[GFN1-xTB (tight binding)] In2GaAlP3As in Cm: formation energy referenced to the R3m phases of Ga3AlP3As and In3AlP3As = -88.22 meV atom⁻¹